{"formula": "Zr7W2Ge2C8", "sg": "P63/mmc", "xc": "r²SCAN", "E_f [eV/atom]": -0.69}